Computed values

1. ThMn26Co27 (Pm-3m, No. 221): r²SCAN bulk elastic modulus 194 GPa
2. Ni2GaSi3 (P-4m2, No. 115), (101) surface plane, sites: 2: RPA, on RPBE's structures RPA adsorption energy of H -0.07 eV
3. Sr32Ge8N31Cl (P1, No. 1): r²SCANh calculated band gap 1.24 eV
4. NaAgMoO4 (Imma, No. 74): r²SCAN D_calc 4.98 g/cc, formation energy with respect to competing phases -1 meV atom⁻¹, cohesive energy of the solid 4.77 eV atom⁻¹
5. Na2MgSnSe4 (I-42m): GGA-PBEsol mean specific surface energy of the Wulff polyhedron 0.26 J m⁻², area fraction of the dominant facet family in the Wulff shape 42 %, equilibrium morphology flatness 1, crystal elongation from the Wulff construction 2.62, equilibrium morphology sphericity 0.84, ΔEf (5 nm particle) -0.816 eV atom⁻¹
6. NaLiMgSiTe4 (Pc), start: r²SCAN: G0W0 from r²SCAN minimum over k of Ec(k) − Ev(k) in r2SCAN-based G0W0 3.48 eV, minimum direct gap minus fundamental gap from G0W0 on top of r2SCAN 0.09 eV
7. Ti8TaSi15O47N (P1, No. 1): r²SCANh calculated band gap 4.19 eV
8. Mg8Nb7O23(SO4)N (Pm, No. 6): r²SCANh formation enthalpy -2.73 eV atom⁻¹